Computed values

surface-bound CCCC on silicon-terminated tetragonal MoSi₂(112) was studied in rev-vdW-DF2, where its net Bader charge on the adsorbate equals -4.23 e, its work function change on adsorption (one adsorbate per 1.24 nm²) equals 0.05 eV and its highest harmonic wavenumber of the adsorbate equals 1176 cm-1.
Within rev-vdW-DF2, atomic Al on Ru(101̄5) is found to have a net Bader charge on the adsorbate of 1.12 e, a work function change on adsorption (one adsorbate per 1.35 nm²) of -0.05 eV and a highest harmonic wavenumber of the adsorbate of 274 cm-1.
Within rev-vdW-DF2, atomic oxygen adsorbed on iridium (111) with fluorine preadsorbed at 11.6 atoms/nm² (1.03 nm² cell) is found to have a net Bader charge on the adsorbate of -0.69 e, a work function change on adsorption of 0.08 eV and a highest harmonic wavenumber of the adsorbate of 528 cm-1.
Within r²SCAN+rVV10, C2F6 adsorbed on α-cristobalite SiO2(101) with 4.9 single silanols per nm² (coverage 0.61 per nm², intact) is found to have a net Bader charge on the adsorbate of -0.02 e and a vacuum level shift on adsorption of -0.01 eV.
Within r²SCAN+rVV10, CF3COOH adsorbed on β-Si3N4(0001) with 6.0 F and 6.0 NH per nm² (coverage 0.67 per nm², intact) is found to have a net Bader charge on the adsorbate of 0.00 e and a vacuum level shift on adsorption of 0.00 eV.
Within rev-vdW-DF2, surface-bound CH₃CH₂CH₂CH on silicon-terminated tetragonal WSi₂(112) is found to have a net Bader charge on the adsorbate of -1.15 e, a work function change on adsorption (one adsorbate per 1.24 nm²) of -0.33 eV and a highest harmonic wavenumber of the adsorbate of 3009 cm-1.
Me-amd adsorbed on Si-terminated CoSi2(111) (Me-amd: N,N'-dimethylacetamidinate) was studied in rev-vdW-DF2, where its net Bader charge on the adsorbate equals -0.65 e, its work function change on adsorption (one adsorbate per 1.12 nm²) equals -1.36 eV and its highest harmonic wavenumber of the adsorbate equals 3086 cm-1.
iPrOH adsorbed on diamond(100)-(2×1), with one H on each dimer atom (coverage 0.99 per nm², intact) was studied in r²SCAN+rVV10, where its net Bader charge on the adsorbate equals -0.01 e and its vacuum level shift on adsorption equals 0.23 eV.
Within rev-vdW-DF2, CH₂CHCH on Cu(111) is found to have a net Bader charge on the adsorbate of -0.58 e, a work function change on adsorption (one adsorbate per 0.9 nm²) of -0.57 eV and a highest harmonic wavenumber of the adsorbate of 3020 cm-1.
the CH₂C(CH₂)NH–NiSi(010) adsorption system (nickel/silicon surface termination, Miller indices in the b < a < c setting) was studied in rev-vdW-DF2, where its net Bader charge on the adsorbate equals -1.27 e, its work function change on adsorption (one adsorbate per 1.16 nm²) equals -0.44 eV and its highest harmonic wavenumber of the adsorbate equals 3356 cm-1.
Within r²SCAN+rVV10, CH₂F₂ on clean NiAl(110) (coverage 1.08 per nm², intact) is found to have a net Bader charge on the adsorbate of -0.06 e and a work function change on adsorption of -0.40 eV.
Within rev-vdW-DF2, CCCC(CF2)O adsorbed on Al-terminated θ-CuAl2(001) is found to have a net Bader charge on the adsorbate of -3.46 e, a work function change on adsorption (one adsorbate per 1.46 nm²) of 0.58 eV and a highest harmonic wavenumber of the adsorbate of 1686 cm-1.
Within r²SCAN+rVV10, ZnEt2 adsorbed on amorphous HfO2 with 6.7 F per nm² (coverage 0.84 per nm², intact) (remark: one small patch, and a learned potential made the glass; the surface is metastable, as it has a lower form; a bond of the surface opens) is found to have a net Bader charge on the adsorbate of 0.11 e and a vacuum level shift on adsorption of -0.25 eV.
CH₃C(O)CCCH₂ adsorbate on Ru/Si-terminated RuSi(110) in the CsCl structure was studied in rev-vdW-DF2, where its net Bader charge on the adsorbate equals -1.69 e, its work function change on adsorption (one adsorbate per 0.97 nm²) equals -0.74 eV and its highest harmonic wavenumber of the adsorbate equals 3054 cm-1.
Within rev-vdW-DF2, CHCHCHCHCO on Co(0001) is found to have a net Bader charge on the adsorbate of -1.18 e, a work function change on adsorption (one adsorbate per 0.85 nm²) of -0.72 eV and a highest harmonic wavenumber of the adsorbate of 3070 cm-1.
ZrCp(NMe2)3 adsorbed on bare Si(100), with buckled dimers (p(2×2)) (coverage 0.85 per nm², intact) was studied in r²SCAN+rVV10 (remark: partly dissociated, with a bond stretched by over 18%), where its net Bader charge on the adsorbate equals -0.39 e and its vacuum level shift on adsorption equals -1.71 eV.
Within rev-vdW-DF2, CFO on W(110) is found to have a net Bader charge on the adsorbate of -1.24 e, a work function change on adsorption (one adsorbate per 1.14 nm²) of 0.20 eV and a highest harmonic wavenumber of the adsorbate of 1024 cm-1.
RhCl(PF3) adsorbed on Rh(111) precovered with 6.0 O per nm² (1.01 nm² cell) was studied in rev-vdW-DF2, where its net Bader charge on the adsorbate equals 0.22 e, its work function change on adsorption equals -0.45 eV and its highest harmonic wavenumber of the adsorbate equals 870 cm-1.
Ti(N(CH3)2)Cl adsorbed on Si-terminated C54-TiSi2(111) was studied in rev-vdW-DF2, where its net Bader charge on the adsorbate equals 0.05 e, its work function change on adsorption (one adsorbate per 1.36 nm²) equals -0.17 eV and its highest harmonic wavenumber of the adsorbate equals 3015 cm-1.
Within rev-vdW-DF2, the cyclo[CH₂CH₂CH₂CH₂CH] surface species on molybdenum (111) is found to have a net Bader charge on the adsorbate of -0.50 e, a work function change on adsorption (one adsorbate per 1.2 nm²) of -0.53 eV and a highest harmonic wavenumber of the adsorbate of 2998 cm-1.
Ti(CH3CH(CH3)O)3(NH) adsorbed on N/Ti-terminated TiN(100) was studied in rev-vdW-DF2, where its net Bader charge on the adsorbate equals -1.11 e, its work function change on adsorption (one adsorbate per 1.34 nm²) equals -0.36 eV and its highest harmonic wavenumber of the adsorbate equals 3409 cm-1.
AlMe3 adsorbed on a free monolayer of MoSe2 (coverage 0.66 per nm², intact) was studied in r²SCAN+rVV10, where its net Bader charge on the adsorbate equals -0.01 e and its vacuum level shift on adsorption equals 0.22 eV.
Mo(cyclo[CCHCHCHCH])Cp adsorbed on Si-terminated Mo3Si(110) was studied in rev-vdW-DF2, where its net Bader charge on the adsorbate equals -0.43 e, its work function change on adsorption (one adsorbate per 2.03 nm²) equals -0.52 eV and its highest harmonic wavenumber of the adsorbate equals 3155 cm-1.
CH₃CH(CH₃)NCCHN on the Al/Co-terminated (110) surface of CoAl was studied in rev-vdW-DF2, where its net Bader charge on the adsorbate equals -2.12 e, its work function change on adsorption (one adsorbate per 0.91 nm²) equals -1.03 eV and its highest harmonic wavenumber of the adsorbate equals 3038 cm-1.